Compound  Space group  Functional  Unscreened plasma energy of free electrons [eV]  Least unscreened plasma energy over polarisations [eV]  Lowest plasmon [eV]  Sunlight absorbed by an opaque piece [%]  Daylight through a 10 nm film [%]  Width of hyperbolic range [eV]
orthorhombic Zr<sub>2</sub>InN  Cmcm  r²SCAN  3.60  3.02  14.36  45  26  0.00